Computed values

When EuRh3B (Pm-3m) is calculated with r²SCAN, the ρ$_{calc}$ is 10.4 g/cm3.
When rhombohedral Sr$_2$LuSbO$_6$ (R$\bar{3}$, #148) is calculated with r²SCAN shifted to the HSE06 gap, the direct optical absorption onset E$_{onset}$ at 1 μm⁻¹ is 5.76 eV, the theoretical absorption edge offset above E$_g$ is 0.22 eV, the direct optical absorption onset E$_{onset}$ at 10 μm⁻¹ is 6.39 eV, the optical absorption coefficient for vertical transitions at a wavelength of 589 nm is 0.00 per μm and the photovoltaic efficiency limit of a 0.5 μm film from direct optical transitions is 0.0 %.
When rhombohedral Cs$_2$NaAlH$_6$ (R$\bar{3}$m, #166) is calculated with r²SCAN, the mean atomic volume is 16.3 Å³ per atom.
We ran r²SCAN+U on W2(PO4)3 (R-3) and found that its zz component of the P electric-field-gradient tensor in its principal axis system is 2.10 ×10²¹ V/m² and its electric field gradient asymmetry η at the phosphorus nucleus is 0.52.